Simulation summary

DFT-HSE06 predicts that CaLa2SiO6 (R-3) has a calculated smallest valence-to-conduction band gap at the same k-point of 6.354 eV.